First-principles data

Compound  Symmetry  Theory  Remark  Result
Ga$_{2}$Si$_{2}$O$_{7}$  #12  rev-vdW-DF2  -  hole effective mass (harmonic mean over directions) 1.530 mₑ
Cs2CdMgI2Br4  I4/mmm  r2SCAN meta-GGA  -  hole effective mass (harmonic mean over directions) 0.951 mₑ
LiScPb2O6  R3  DFT (PBEsol)  doubtful  hole effective mass (harmonic mean over directions) 2.487 mₑ
CsSnH  #11  r2SCAN meta-GGA  -  hole effective mass (harmonic mean over directions) 1.439 mₑ
FrAgCu2Se2  C2/m  r2SCAN meta-GGA  -  hole effective mass (harmonic mean over directions) 0.633 mₑ
ordered Ga$_{0.2}$Al$_{0.8}$P$_{0.4}$As$_{0.6}$  #160  DFT (PBEsol)  -  hole effective mass (harmonic mean over directions) 0.231 mₑ
SrZn$_{2}$P$_{2}$  #164  DFT (PBEsol)  -  hole effective mass (harmonic mean over directions) 0.208 mₑ
LiCa$_{2}$NS  #123  DFT (PBEsol)  doubtful  hole effective mass (harmonic mean over directions) 0.439 mₑ
CsKLiP  #160  SCAN+rVV10  doubtful: it relaxed to a cell whose proportions differ from the given one's by over 8%  hole effective mass (harmonic mean over directions) 0.403 mₑ
NaBiTe$_{2}$  #160  mTASK  -  hole effective mass (harmonic mean over directions) 0.645 mₑ
Rb2H2SSe  Pm  r2SCAN meta-GGA  -  hole effective mass (harmonic mean over directions) 1.049 mₑ
Sc3Al3N2O6  C2/m  EV93  -  hole effective mass (harmonic mean over directions) 1.589 mₑ
PbTl$_{2}$Se$_{2}$O$_{8}$  #166  DFT (PBEsol)  -  hole effective mass (harmonic mean over directions) 2.554 mₑ; Voigt–Reuss–Hill shear modulus 9.15 GPa; Young's modulus (Voigt–Reuss–Hill average) 25.30 GPa; elastic stiffness coefficient c$_{11}$ 50.92 GPa; elastic stiffness coefficient c$_{12}$ 39.19 GPa
Ba$_{2}$CaSrNb$_{2}$O$_{9}$  #164  r2SCAN meta-GGA  doubtful  hole effective mass (harmonic mean over directions) 1.884 mₑ
BaAl2Ge2O8  P-3  PBEsol+D3  doubtful  hole effective mass (harmonic mean over directions) 6.155 mₑ
ordered Mg$_{0.5}$Hg$_{0.25}$Zn$_{0.25}$Te$_{0.5}$S$_{0.5}$  #42  r2SCAN meta-GGA  -  hole effective mass (harmonic mean over directions) 0.296 mₑ; frequency of the highest optical mode at Γ in the computed cell 335.9 1/cm; mixing energy relative to Mg$_{2}$HgZnS$_{4}$ and Mg$_{2}$HgZnTe$_{4}$ in the I$\bar{4}$2m structure 41.18 meV/atom
monoclinic BaSrHf₃Se₈  Cm, #8  vdW-DF-cx  doubtful  hole effective mass (harmonic mean over directions) 0.726 mₑ
ordered PbS$_{0.25}$Se$_{0.5}$Te$_{0.25}$  #65  HSE06 hybrid DFT  doubtful  hole effective mass (harmonic mean over directions) 0.130 mₑ
Cu$_{2}$SiO$_{3}$  #36  DFT (PBEsol)  -  hole effective mass (harmonic mean over directions) 1.333 mₑ; Voigt–Reuss–Hill shear modulus 16.56 GPa; Young's modulus (Voigt–Reuss–Hill average) 42.44 GPa; isotropic Poisson ratio (VRH) 0.282; aggregate compressional wave velocity V$_{P}$ 3.549 km/s
MgSnCl$_{6}$  #148  r2SCAN meta-GGA  -  hole effective mass (harmonic mean over directions) 1.096 mₑ
MgPb$_{3}$Sn$_{2}$Te$_{6}$  #12  DFT (PBEsol)  -  hole effective mass (harmonic mean over directions) 0.129 mₑ; Voigt–Reuss–Hill shear modulus 26.61 GPa; Young's modulus (Voigt–Reuss–Hill average) 66.95 GPa; isotropic Poisson ratio (VRH) 0.258; aggregate compressional wave velocity V$_{P}$ 3.350 km/s
In$_{4}$Al$_{3}$P$_{6}$As  #8  r2SCAN meta-GGA  -  hole effective mass (harmonic mean over directions) 0.267 mₑ
LiAl$_{2}$TaO$_{6}$  #58  r2SCAN meta-GGA  -  hole effective mass (harmonic mean over directions) 1.671 mₑ
Sr$_{2}$In$_{2}$O$_{5}$  #121  HLE16  doubtful  hole effective mass (harmonic mean over directions) 2.406 mₑ
BaMgH2O2At2  Cm  DFT (PBEsol)  -  hole effective mass (harmonic mean over directions) 0.841 mₑ; Voigt–Reuss–Hill shear modulus 6.65 GPa; Young's modulus (Voigt–Reuss–Hill average) 18.19 GPa; isotropic Poisson ratio (VRH) 0.368; aggregate compressional wave velocity V$_{P}$ 2.409 km/s
B4N3P  Cm  AM05  -  hole effective mass (harmonic mean over directions) 0.315 mₑ
ordered Hf$_{0.5}$Zr$_{0.25}$Ti$_{0.25}$SSe  #1  r2SCAN+rVV10  -  hole effective mass (harmonic mean over directions) 0.279 mₑ
Na$_{3}$As  #221  r2SCAN meta-GGA  -  hole effective mass (harmonic mean over directions) 1.343 mₑ
Ga$_{2}$Al$_{2}$BN$_{5}$  #160  r2SCAN-L  -  hole effective mass (harmonic mean over directions) 0.662 mₑ
Na$_{2}$HgSiS$_{2}$Se$_{2}$  #5  DFT (PBEsol)  -  hole effective mass (harmonic mean over directions) 1.127 mₑ
CaInGeH  #156  LAK  -  hole effective mass (harmonic mean over directions) 0.462 mₑ
Ga$_{2}$AlPSb$_{2}$  #156  SCAN  -  hole effective mass (harmonic mean over directions) 0.109 mₑ